Simulation summary

GaAlSb$_2$O$_8$ (#3) | SevenNet-l3i5 (machine-learned potential) | energy of mixing from GaSbO4 and AlSbO4 in the Pnc2 structure -0.692 meV/atom